Calculated properties

AlN(0001), with three F for every four top Al atoms, recoil ejection of AlF from the surface, kick along the outward normal to the group AlF as a whole with ligands that it shared with its neighbours, which has 3 Al-N, 1 Al-F and 1 F-Al bonds to the surface and whose Al lies 1.69 Å below the highest atom, 1.00 nm² cell at 0 K | r2SCAN molecular dynamics (remark: not checked against measurements) | outward translational energy of desorbed AlF2 (estimated, 13.12 eV recoil): 0.33 eV | outward translational energy of desorbed AlF2 (estimated, 13.89 eV recoil): 1.09 eV | outward translational energy of desorbed AlF2 (estimated, 16.88 eV recoil): 3.91 eV